First-principles data

Within r2SCAN with HSE06 band edges + a hydrogenic model with r2SCAN's band mass, a titanium substitutional on copper (Ti(Cu)) in cubic cuprous oxide (space group Pn-3m) (in the growth that favours it most, with chemical potentials relative to the elements of -6.86 eV for Ti and 0 eV for Cu) (remark: not checked against measurements) is found to have a formation energy E_f of the defect with charge 0 for a Fermi level at the top of the valence band of 6.45 eV.

An In atom (bonded to 5 O; 2.66 Å from the defect) at interstitial H (charge -1; as a hydroxyl; nearest metals In at 2.5 Å, In at 2.7 Å, Zn at 2.7 Å, In at 2.8 Å and Ga at 3.0 Å) in amorphous multicomponent oxide with In, Ga and Zn cations in a mole ratio of 2:1:1 was studied in HSE06 on r2SCAN geometries (remark: such values missed their lab check, which had only other elements; a learned potential made the glass; metals trap two of the electrons, and in HSE06 such forms are almost never as stable as charge +1; includes a lasting rearrangement of the glass; the sign means little, as η is near 1), where its ¹¹⁵In nuclear quadrupole coupling constant (C_Q) equals 200 MHz.

Within RPBE on r2SCAN geometries, V replacing Ru at the coherent twin interface with (111) twin plane in cubic ruthenium (space group Fm-3m) (remark: not checked against measurements; the reference site may not be converged) is found to have a segregation energy at the site closest to the fault plane (negative = bound) of -0.106 eV.

Within r2SCAN-D4/SMD//B3LYP-D4 with no outer waters, the equilibrium [MoF6(H2O)](aq) + F⁻(aq) ⇌ [MoF7]⁻(aq) + H2O (remark: the same calculation in ωB97M-V/SMD missed its lab check; the method's mean absolute error on like measurements is 8.8 log units) is found to have a log stability constant (log₁₀ K) at 25 °C of 24.3.

Within HSE06, near-interface oxygen vacancy in a-Al2O3/a-InGa3Zn2O8 (1.1 Å into the amorphous InGa3Zn2O8 from interface 1, at a site bonded to 2 Ga + 1 In) (remark: one site in one model) is found to have a total spin magnetization in charge state +2 of 0.00 Bohr magnetons and a shortest Ga-Ga distance across the vacancy in charge state +2 of 3.66 Å.

Mn on In's site in bixbyite In2O3 (space group Ia-3) (charge 0, spin 2, on the In site with 6 O at a mean 2.19 Å, about C2 symmetry, nucleus: In with 6 O at 2.13 to 2.25 Å, 3.31 Å from the atom with the most spin, mean of 2 alike) was studied in HSE06 (remark: the isotropic part lacks core polarization), where its principal ¹¹⁵In hyperfine coupling constant of smallest magnitude equals 21.6 MHz, its principal ¹¹⁵In hyperfine coupling constant of intermediate magnitude equals 21.7 MHz and its largest-magnitude principal component of the indium-115 hyperfine interaction equals 24.7 MHz.

Within detailed balance with unit sticking on r2SCAN+rVV10//rev-vdW-DF2, MoOBr2* on the Si-terminated hexagonal MoSi2(10-11) surface (remark: the same calculation in rev-vdW-DF2 missed its lab check on binding energies) is found to have a lg(k_des/s⁻¹) at T = 200 °C of -27.7, a lg(k_des/s⁻¹) at T = 300 °C of -19.6 and a lg(k_des/s⁻¹) at T = 400 °C of -13.9.

Within RPBE//r2SCAN+rVV10, the reaction GaH(g) → GaH* (adsorption of a growth species) on H-covered GaN(0001) (H on three top atoms in four, 1.05 nm² cell) (remark: not checked against measurements) is found to have an adsorption energy E_ads (negative if bound) of -1.61 eV.

the surface reaction CH2NH* → CHNH* + H* on the Ni-terminated δ-Ni2Si(100) surface (axes b < a < c) was studied in rev-vdW-DF2 (remark: this method missed its lab check), where its intrinsic activation energy of the surface step, from the adsorbed reactant equals 0.47 eV and its apparent activation barrier, referenced to the gas-phase reactant equals -1.08 eV.

Within rev-vdW-DF2, O on N's site beside a vacancy of N in free-standing monolayer h-BN (remark: depends on the cell's size; a lower bound, as the guest's own compounds aren't counted; not checked against measurements) is found to have a defect formation energy in the neutral charge state, B-rich limit, O2 gas as the O reservoir of 1.02 eV and a defect formation energy in the neutral charge state, N-rich limit, O2 gas as the O reservoir of 6.12 eV.

Within HSE06 on r2SCAN+rVV10 geometries, a free-standing (010) slab of antipolar orthorhombic (Pbca) ZrO2 with 2 cation layers (indexed on a 10.1 × 5.3 × 5.1 Å cell, bare) (remark: not checked against measurements; the film left that phase as it relaxed, and what it became depends on the search) is found to have a slab energy in excess of the bulk crystal divided by the total area of both surfaces of 1.135 J/m², a relative energy ΔE referenced to monoclinic P21/c bulk of 962.2 meV per cation and an absolute electrostatic potential energy difference between the vacuum regions on either side of the slab of 0.00 eV.

Within PBEsol, the Σ85 (920)[001] symmetric tilt grain boundary in fcc Al (remark: the same calculation in r2SCAN missed its lab check) is found to have a γ_GB of 0.582 J/m².